Simulation summary

compound & space group & case & method & result \\
\hline
BeCu$_{2}$GeS$_{4}$ & I-4 & -0.5% biaxial strain in the (001) plane & HSE06 & calculated band gap 2.43 eV \\
KScIn$_{2}$Br$_{6}$ & R3 & - & PET-OMat-S (machine-learned potential) & lowest optical phonon at the zone centre (negative if imaginary) 34.52 cm⁻¹ \\